| Compound | Symmetry | Functional | Remark | Energy of mixing from PdTe2 and PdS2 in the Pa-3 structure [meV/atom] |
|---|---|---|---|---|
| rhombohedral ordered PdTe0.75S1.25 | R3 | PBE | doubtful: the cell and its end members may not have kept one structure | 57.11 |